Al$_2$PSb (No. 122) / HSE12s (remark: doubtful: it includes the strain energy of another functional's geometry) / E$_{mix}$ (ref. AlP and AlSb, both P42/mnm): 76.81 meV/atom
Al8Sb3P5 (C2) / HSE12s (remark: doubtful: it includes the strain energy of another functional's geometry) / E$_{mix}$ (ref. AlP and AlSb, both P42/mnm): 74.61 meV/atom